First-principles data

## Ti8C3N4 (No. 12), neutral nitrogen monovacancy (site 2 of 3), 30-atom cell, from the pure elements
DFT (PBEsol) results
E_f: 5.0 eV